Computed values

According to r²SCAN, an interstitial Ta atom in 4H-silicon carbide (overall spin moment 1 μB when the defect charge is +2, 0 μB when it is +1) (remark: such energies were too low in their lab check) has an Eem^vert (e⁻ capture, initial q = +2) of 1.04 eV, a vertical photoionization energy for electron emission from charge state +1 of 1.64 eV, a classical (Franck-Condon) emission energy for radiative hole capture at charge +1 of 0.96 eV and a vertical photoionisation energy for hole release from charge state +2 of 1.57 eV.
According to DD-r²SCAN, interstitial Ir in monoclinic HfO2 (P21/c) (net spin 1 μB at charge +4 and 0 μB at charge +3) (remark: an unsure charge correction; such values missed their lab check) has an Eem^vert (e⁻ capture, initial q = +4) of 4.49 eV and a vertical photoionization energy for electron emission from charge state +3 of 6.26 eV.
At the r²SCAN level, N substituting for O in wurtzite zinc oxide (overall spin moment 2 μB when the defect charge is +3, 1 μB when it is +2) (remark: one charge is never the lowest (negative U); one charge would lose its carrier to a band; such energies were too low in their lab check) shows an Eem^vert (e⁻ capture, initial q = +3) of 0.24 eV and a vertical photoionisation energy for hole release from charge state +3 of 1.02 eV.
At the HSE06 level, an interstitial Au atom in corundum (alumina) (spin-polarized, total moment 0 μB at charge state +3 and 1 μB at charge state +2, not the lowest-energy structure but a metastable one at charge state +2) (remark: the same atoms are lower as another defect; such energies were too low in their lab check) shows an Eem^vert (e⁻ capture, initial q = +3) of 4.79 eV, a vertical photoionization energy for electron emission from charge state +2 of 7.18 eV, a classical (Franck-Condon) emission energy for radiative hole capture at charge +2 of 0.93 eV and a vertical photoionisation energy for hole release from charge state +3 of 3.32 eV.
According to HSE06, Zn substituting for La in hexagonal lanthanum oxide (overall spin moment 1 μB when the defect charge is 0, 0 μB when it is -1) (remark: the same atoms are lower as another defect; such energies were too low in their lab check) has an Eem^vert (e⁻ capture, initial q = 0) of 3.32 eV.
According to DD-r²SCAN, Cu on Ga's site in β-Ga2O3 (C2/m) (on the Ga site with 6 O neighbours at a mean 2.00 Å, net spin 3 μB at charge +1 and 2 μB at charge 0) (remark: such values missed their lab check) has an Eem^vert (e⁻ capture, initial q = +1) of 3.27 eV.
According to HISS, Pd on Ga's site in wurtzite GaN (P63mc) (net spin 2 μB at charge +1 and 3 μB at charge 0) (remark: such values missed their lab check) has an Eem^vert (e⁻ capture, initial q = +1) of 2.83 eV, a vertical photoionization energy for electron emission from charge state 0 of 3.90 eV, a classical (Franck-Condon) emission energy for radiative hole capture at charge 0 of 0.15 eV and a vertical photoionisation energy for hole release from charge state +1 of 1.23 eV.
At the r²SCAN level, a Pd–H defect pair (Pd_{Si}–H_{i}) in diamond cubic silicon (Fd-3m) (overall spin moment 0 μB when the defect charge is +1, 1 μB when it is 0) (remark: such energies were too low in their lab check) shows an Eem^vert (e⁻ capture, initial q = +1) of 0.42 eV, a vertical photoionization energy for electron emission from charge state 0 of 0.62 eV, a classical (Franck-Condon) emission energy for radiative hole capture at charge 0 of 0.15 eV and a vertical photoionisation energy for hole release from charge state +1 of 0.36 eV.
At the DD-r²SCAN level, Fe on C's site in C (Fd-3m) (net spin 1 μB at charge +1 and 0 μB at charge 0) (remark: such values missed their lab check) shows an Eem^vert (e⁻ capture, initial q = +1) of 5.00 eV, a vertical photoionization energy for electron emission from charge state 0 of 5.14 eV, a classical (Franck-Condon) emission energy for radiative hole capture at charge 0 of 0.45 eV and a vertical photoionisation energy for hole release from charge state +1 of 0.59 eV.
At the HISS level, W substituting for In in IGZO (P2/m) (cations ordered, In site, first shell of 6 O with mean distance 2.19 Å, m_tot = 0 μB at q = +3 and 1 μB at q = +2) (remark: such values missed their lab check) shows an Eem^vert (e⁻ capture, initial q = +3) of 0.31 eV, a vertical photoionization energy for electron emission from charge state +2 of 2.84 eV, a classical (Franck-Condon) emission energy for radiative hole capture at charge +2 of 1.20 eV and a vertical photoionisation energy for hole release from charge state +3 of 3.73 eV.
According to HSE06, P substituting for O in quartz (silica) (P3221) (spin-polarized, total moment 1 μB at charge state +2 and 2 μB at charge state +1, not the lowest-energy structure but a metastable one at charge state +2) (remark: it has rearranged away from the named sites; the spin is unsure; a lower electronic state was found; such energies were too low in their lab check) has an Eem^vert (e⁻ capture, initial q = +2) of 3.38 eV and a vertical photoionisation energy for hole release from charge state +2 of 4.45 eV.
At the r²SCAN level, C substituting for N in wurtzite aluminum nitride (P63mc) (overall spin moment 1 μB when the defect charge is +4, 0 μB when it is +3) (remark: it has rearranged away from the named sites; one charge is never the lowest (negative U); the spin is unsure; a lower electronic state was found; an unsure charge correction; one charge would lose its carrier to a band; such energies were too low in their lab check) shows an Eem^vert (e⁻ capture, initial q = +4) of 3.82 eV and a vertical photoionisation energy for hole release from charge state +4 of 1.08 eV.
At the DD-r²SCAN level, a Ga-vacancy complex (Ga_{Ge}–V_{Ge}) in diamond-cubic germanium (overall spin moment 1 μB when the defect charge is -2, 0 μB when it is -3) (remark: depends on the cell's size; such values missed their lab check) shows an Eem^vert (e⁻ capture, initial q = -2) of 0.07 eV, a vertical photoionization energy for electron emission from charge state -3 of 0.18 eV, a classical (Franck-Condon) emission energy for radiative hole capture at charge -3 of 0.52 eV and a vertical photoionisation energy for hole release from charge state -2 of 0.63 eV.
At the HISS level, S substituting for O in monoclinic zirconia (O site type: 3 × Zr at mean 2.09 Å, spin polarization 0 μB at q = +2 and 1 μB at q = +1) (remark: it has rearranged away from the named sites; a lower electronic state was found; one charge is never the lowest (negative U); the host also self-traps holes; such values missed their lab check) shows a classical (Franck-Condon) emission energy for radiative hole capture at charge +1 of 0.57 eV and a vertical photoionisation energy for hole release from charge state +2 of 5.49 eV.
According to HISS, a C–H defect pair (C_{Si}–H_{i}) in beta-silicon nitride (spin-polarized, total moment 1 μB at charge state 0 and 0 μB at charge state -1, not the lowest-energy structure but a metastable one at charge state -1) (remark: one charge is never the lowest (negative U); it has rearranged away from the named sites; such values missed their lab check) has an Eem^vert (e⁻ capture, initial q = 0) of 0.70 eV, a vertical photoionization energy for electron emission from charge state -1 of 3.49 eV, a classical (Franck-Condon) emission energy for radiative hole capture at charge -1 of 3.13 eV and a vertical photoionisation energy for hole release from charge state 0 of 5.92 eV.
According to HSE06, a vacancy of O next to interstitial H in bixbyite In2O3 (Ia-3) (net spin 0 μB at charge +3 and 1 μB at charge +2) (remark: one charge is never the lowest (negative U); the pair isn't bound at some charges; the host also self-traps holes; such energies were too low in their lab check) has a classical (Franck-Condon) emission energy for radiative hole capture at charge +2 of 1.76 eV.